Calculated properties

* monoclinic ZrO2 (P21/c), Ga on Zr's site next to Nb on Zr's site, charge -1, spin 1/2, about C1 symmetry, nucleus: Nb with 7 O at 1.99 to 2.28 Å, part of the defect and with the most spin: PBEsol on HSE06 geometries (remark: not checked against measurements) C_Q(⁹³Nb) 109 MHz
* monoclinic HfO2 (P21/c), La on Hf's site next to Nb on Hf's site, charge +1, spin 1/2, about C1 symmetry, nucleus: Nb with 7 O at 1.87 to 2.27 Å, part of the defect, 4.62 Å from the atom with the most spin: PBEsol on HSE06 geometries (remark: not checked against measurements; the sign means little, as η is near 1) C_Q(⁹³Nb) 72.7 MHz